Calculated properties

| crystal | symmetry | system | method | theoretical band gap [eV] |
|---|---|---|---|---|
| PtNiSi₂ | Pmn2₁, no. 31 | +1% uniaxial strain parallel to [010] | LAK | 0.0 |